Within GGA-PBEsol, monoclinic Ba<sub>2</sub>HgO<sub>2</sub>Br<sub>2</sub> [C2/m] is found to have a ΔE<sub>f</sub> of -2.08 eV per atom. Within GGA-PBEsol, rhombohedral ordered Si<sub>0.5</sub>Ge<sub>0.25</sub>Sn<sub>0.25</sub> [R3m] (biaxially strained by +1.6% in the (0001) plane) is found to have a D(E) averaged from about 0.2 eV below to about 0.2 eV above E<sub>F</sub> of 0.057 states/eV per atom, a total energy per atom referenced to zero strain of 5.132 meV per atom and a mean biaxial stress (tension positive) of 2.232 GPa. KCdSbBrCl5 [P1] was studied in HISS, where its atomic volume equals 32.2 Å³ per atom. wolframite-type ScNbO4 [P2/c] (-1% uniaxial strain along [001]) was studied in HSE, where its atomic volume equals 11.5 Å³ per atom. MgAs2O6 [P-31m] was studied in r²SCAN, where its ΔE<sub>f</sub> equals -1.82 eV per atom. Within WC, orthorhombic Ca<sub>3</sub>Y<sub>2</sub>LuRh<sub>6</sub> [Cmmm] (remark: doubtful: it includes the strain energy of another functional's geometry) is found to have an alloy formation enthalpy from the P4/mmm parent compounds CaYRh<sub>2</sub> and CaLuRh<sub>2</sub> of 1.195 meV per atom. Within r²SCAN, orthorhombic MnFe [Cmmm] is found to have a D(E) averaged from about 0.2 eV below to about 0.2 eV above E<sub>F</sub> of 0.705 states/eV per atom, a spin polarization ratio near the Fermi energy of -54.51 % and a highest spin moment of any atom of 3.700 μ_B. Within GGA-PBEsol, orthorhombic V<sub>6</sub>Cu<sub>3</sub>Ag [Amm2] is found to have a D(E) averaged from about 0.4 eV below to about 0.4 eV above E<sub>F</sub> of 0.786 states/eV per atom, a G<sub>VRH</sub> of 65.30 GPa, an isotropic Young's modulus in the Voigt–Reuss–Hill (VRH) scheme of 175.1 GPa, a frequency of the highest optical mode at Γ in the computed cell of 314.7 cm⁻¹, an alloy formation enthalpy from the I4/mmm parent compounds V<sub>3</sub>Ag<sub>2</sub> and V<sub>3</sub>Cu<sub>2</sub> of 27.98 meV per atom and a Poisson's ratio (Voigt–Reuss–Hill average) of 0.341. Within MACE-MPA-0 (machine-learned potential), orthorhombic TaRu<sub>5</sub> [Cmmm] is found to have a G<sub>VRH</sub> of 145.5 GPa, an isotropic Young's modulus in the Voigt–Reuss–Hill (VRH) scheme of 371.3 GPa, a Poisson's ratio (Voigt–Reuss–Hill average) of 0.276, a polycrystalline P-wave velocity of 6.033 km/s, a polycrystalline transverse sound velocity of 3.356 km/s and an elastic Debye temperature θ<sub>D</sub> of 454.2 K. Within vdW-DF2, monoclinic Li<sub>2</sub>CrOF<sub>5</sub> [Cm] is found to have a highest spin moment of any atom of 1.043 μ_B. Within HSE06+BSE, tetragonal ordered Cs<sub>0.5</sub>K<sub>0.5</sub>NaSe [P4mm] (lattice fixed to that of CsKNa<sub>2</sub>S<sub>2</sub>) is found to have an index of refraction n at a wavelength of 589 nm accounting for electron-hole attraction of 2.327. Within r2SCAN+D3(BJ), orthorhombic Ca<sub>6</sub>PtAg [Amm2] is found to have a ΔE<sub>f</sub> of -0.39 eV per atom. Within HSE, MoTaNbAl9 [Fmm2] is found to have a D(E) averaged from about 0.4 eV below to about 0.4 eV above E<sub>F</sub> of 0.257 states/eV per atom. La3AsPSe [C2/c] was studied in DFT-LDA (remark: doubtful: it includes the strain energy of another functional's geometry), where its ΔE<sub>f</sub> equals -1.77 eV per atom. hexagonal PtAg [P-6m2] was studied in GGA-PBEsol, where its bulk modulus K equals 198 GPa. Within Stillinger-Weber (force field), trigonal ordered ZnS<sub>0.5</sub>Te<sub>0.5</sub> [P3m1] (biaxially strained by +2.4% in the (11-20) plane) is found to have an atomic volume of 24.9 Å³ per atom. tetragonal Ti<sub>2</sub>Tl [I4/mmm] was studied in MACE-MPA-0 (machine-learned potential), where its lowest zone-center optical phonon frequency (negative if imaginary) equals 127.3 cm⁻¹. Within DFT-LDA, tetragonal WPt<sub>2</sub>Cu [P4/mmm] (biaxially strained by +1.5% in the (100) plane) is found to have a D(E) averaged from about 0.2 eV below to about 0.2 eV above E<sub>F</sub> of 0.456 states/eV per atom, a Fermi-surface average of v<sub>F</sub> of 5.595 10⁵ m/s, a total energy per atom referenced to zero strain of 9.569 meV per atom and a mean biaxial stress (tension positive) of 7.137 GPa. Within PET-OMat-S (machine-learned potential), Mg2STe [Pmn21] (at 1.5 GPa) is found to have an atomic volume of 27.2 Å³ per atom. Ba2AsI [R-3m] was studied in PET-MAD-S 1.6 (machine-learned potential), where its frequency of the highest optical mode at Γ in the computed cell equals 137.2 cm⁻¹. CuSiO3 [Pmma] (+0.5% biaxial strain in the (001) plane) was studied in DFT-LDA (remark: not the ground state), where its net spin moment equals 0.20 μB/atom. tetragonal LaGa<sub>2</sub> [I4<sub>1</sub>/amd] was studied in PET-MAD-S 1.6 (machine-learned potential), where its lowest zone-center optical phonon frequency (negative if imaginary) equals -33.21 cm⁻¹. Within GGA-PBEsol, monoclinic Sr<sub>2</sub>ZnIn<sub>3</sub> [Cm] is found to have a D(E) averaged from about 0.2 eV below to about 0.2 eV above E<sub>F</sub> of 0.354 states/eV per atom, a G<sub>VRH</sub> of 28.23 GPa, an isotropic Young's modulus in the Voigt–Reuss–Hill (VRH) scheme of 69.04 GPa, a direction-averaged ω<sub>p</sub> of 3.341 eV, an orientationally averaged ρλ figure of merit of 26.30 10⁻¹⁶ Ω m² and a Poisson's ratio (Voigt–Reuss–Hill average) of 0.223. Within HSE, hexagonal TiPdP [P-62m] is found to have an atomic volume of 14.2 Å³ per atom. Within LAK, orthorhombic CuGe<sub>2</sub>P<sub>3</sub> [Imm2] (lattice fixed to that of CuSi<sub>2</sub>P<sub>3</sub>) is found to have a theoretical band-gap energy of 0.23 eV. In the lab, unstrained CuGe2P3 (phase not stated) shows a band gap of 0.9 eV (298 K). rhombohedral Ca<sub>2</sub>Pt<sub>3</sub>Rh [R-3m] was studied in r²SCAN, where its bulk resistivity at room temperature equals 15.3 μΩ·cm. Within PET-MAD-S 1.6 (machine-learned potential), trigonal RbLiTeF<sub>6</sub> [P312] is found to have a ΔE<sub>f</sub> of -2.61 eV per atom. Within optB86b-vdW, trigonal GaSnSb [P-3m1] is found to have an atomic volume of 31.8 Å³ per atom. Within DFT-LDA, trigonal TiTaGaC [P-3m1] is found to have an atomic volume of 13.4 Å³ per atom. Within DFT-LDA, rhombohedral Pb<sub>3</sub>MgSe<sub>2</sub>Te<sub>2</sub> [R3m] (biaxially strained by -1% in the (10-10) plane) is found to have a total energy per atom referenced to zero strain of 1.526 meV per atom and a mean biaxial stress (tension positive) of -0.851 GPa. Within GGA-PBEsol, CaN2 [I4/mmm] is found to have a C<sub>13</sub> of 30.49 GPa, a C<sub>33</sub> of 361.4 GPa, a C<sub>44</sub> of 22.26 GPa, a Poisson's ratio (Voigt–Reuss–Hill average) of 0.296, a polycrystalline P-wave velocity of 7.039 km/s and a polycrystalline transverse sound velocity of 3.791 km/s. Within r2SCAN+rVV10, orthorhombic Ni<sub>4</sub>AuCuSn<sub>2</sub> [Amm2] is found to have a D(E) averaged from about 0.2 eV below to about 0.2 eV above E<sub>F</sub> of 0.567 states/eV per atom.